DFT results

r²SCAN run on monoclinic BaPbZr2O6 [Cm] finished: formation energy = -3.20 eV per atom
r2SCAN+rVV10 run on monoclinic Ta2Se5 [P2/m] (remark: doubtful: it includes the strain energy of another functional's geometry) finished: energy relative to the Cmmm structure = -0.11 meV/atom